First-principles data

| Compound | Method | Internuclear separation of the reacting Ta–F bond in the first reactant [Å] | Mayer bond order in reactant 1 of the Ta–F bond involved in the reaction | Hirshfeld partial charge on the Ta atom of the first reactant [e] | Internuclear distance of the reacting Si–H bond in the second reactant [Å] | Mayer bond order of the reacting Si-H bond in the second reactant | Hirshfeld charge on Si in the second reactant [e] |
|---|---|---|---|---|---|---|---|
| bimolecular gas-phase exchange TaHF<sub>4</sub> + SiH<sub>4</sub> → TaH<sub>2</sub>F<sub>3</sub> + SiH<sub>3</sub>F | ωB97X-D3(BJ) | 1.85 | 1.06 | 0.94 | 1.48 | 0.96 | 0.29 |